DFT results

crystal  space group  theory  remark  formation enthalpy [eV atom⁻¹]
monoclinic AlGaZnS₂O₂  C2  PBEsol  -  -1.44
Zr3MoPt2Si3  Amm2  r2SCAN  -  -1.06
HgTl2PbCl4  C2/m  r²SCAN+SOC  doubtful: it includes the strain energy of another functional's geometry  -1.00
trigonal ordered PtS₀.₂₅Se₁.₇₅  P3m1  HSE06+D3(BJ)  doubtful: it includes the strain energy of another functional's geometry  -0.45
monoclinic Pb₂HgICl₃  Cm  vdW-DF2  -  -1.16
tetragonal PtLaGe₂As  I4mm  r2SCAN  -  -0.78
monoclinic HgZn₄MgO₆  C2  PBEsol+D3(BJ)  -  -1.41
Hf2InC  R-3m  HSE06  -  -0.80